DFT results

DFT-PBEsol gives monoclinic CuAg2NiO4 (P2/m, #10) a theoretical band gap of 0.00 eV.

N12-SX gives monoclinic C14H24N2NiO15P4 (C2/c, #15) (biaxial ε∥ = -1%, (001) plane) a largest on-site spin moment of 1.702 μ_B.

DFT-HSE06 gives cubic H8N2ClF (F-43m, #216) an enthalpy of formation of -0.75 eV/atom.

DFT-PBEsol predicts that rhombohedral GaRu2Mn (R-3m, #166) (biaxial ε∥ = -1.5%, (10-10) plane) has a DOS near EF (about ±0.4 eV) of 0.442 states/eV per atom, a largest on-site spin moment of 2.469 μ_B, a strain energy per atom of 9.240 meV per atom and a half-trace of the in-plane stress tensor (compression negative) of -7.833 GPa.

DFT-HSE06 gives monoclinic Al2RuCo3 (Cm, #8) (using the Co3NiAl2 cell parameters) (remark: doubtful: the cell isn't fully relaxed) a theoretical band gap of 0.00 eV.

PET-OMat-S (machine-learned potential) predicts that TiAg2Al (Fm-3m) has a minimum optical phonon frequency ω_min at the Γ point (imaginary modes negative) of 110.2 1/cm.

rVV10 gives monoclinic C16H28N2S2Zn (C2, #5) a CBM effective mass of 2.78 m_0.

r2SCAN+rVV10 predicts that cubic LiRb2NF6 (Fm-3m, #225) has a CBM effective mass of 1.84 m_0.

DFT-r2SCAN gives tetragonal Al10Cu2MoW3 (P4/mmm, #123) (biaxial ε∥ = +1%, (001) plane) (remark: doubtful: the average over energy may be far from the value at the Fermi level itself, and can even change the other way) a DOS near EF (about ±0.4 eV) of 0.128 states/eV per atom.

DFT (LDA) predicts that monoclinic Ge2SeTe (Cm, #8) (biaxial ε∥ = +1.5%, (001) plane) has a cell volume per atom of 23.7 Å³/atom.

BEEF-vdW gives In5N3As2 (R3m) (on the lattice of In5N3P2) a theoretical band gap of 0.00 eV.

DFT-PBEsol gives Zn4N (Pm-3m) an enthalpy of formation of 0.36 eV/atom.

HSE12s gives orthorhombic NiCo3Ta4 (Amm2, #38) a theoretical band gap of 0.00 eV.

HSE06+D3(BJ) predicts that monoclinic C5H4N2O2 (P21/m, #11) has a theoretical band gap of 4.35 eV.

DFT (LDA) gives hexagonal GaNiTi4N2 (P-6m2, #187) (remark: doubtful: it includes the strain energy of another functional's geometry) an enthalpy of formation of -1.33 eV/atom.

DFT-HSE06 gives rhombohedral YbTlO2 (R-3m, #166) (remark: doubtful: two programs disagree under PBEsol; 4f levels left out) a theoretical band gap of 2.00 eV.